crystal, symmetry, case, method, result
Li3In3Rh4F24, #148, -, "PBEsol, with faces that a learned potential relaxed and DFT didn't", formation energy of a 5 nm nanoparticle from MLIP-relaxed slabs (no DFT relaxation) -2.022 eV atom⁻¹
CsVF6, R-3, -, r²SCAN, net spin moment 0.00 μB per atom
Sc2AlTe, #63, (010) facet, the study of adsorption in HSE06 (starting from r2SCAN's structures), adsorption energy E_ads of O at the HSE06 level 0.13 eV
Sc2Zr7N10, #12, -, r²SCAN, mass density 6.12 g/cc; formation energy ΔEcp relative to the most competing phases 22 meV per atom; crystal binding energy relative to isolated atoms 6.98 eV atom⁻¹; electronic DOS g(EF) 0.22 per eV per atom
LiLa3Mg2Ag3As6, #146, "neutral lanthanum vacancy (V_La), at the La-rich extreme", r²SCAN, defect formation energy 6.67 eV
In2Nb4N3, #187, neutral indium vacancy (V_In), r²SCAN, change in net spin moment caused by a single vacancy 0.00 μ_B
NaOH·H2O, #14, -, r²SCAN, exfoliation energy normalised by in-plane area 11.3 meV/Å^2
BaTe3O9, #11, (10-1) facet, r²SCAN, E_vac − E_CBM (semilocal DFT) 3.15 eV; depth of the valence band maximum below the vacuum level in semilocal DFT 5.62 eV